## BaSrAgB2S6 (space group Cm)
PET-OMAD-S (machine-learned potential) results
heat of formation: -1.00 eV/atom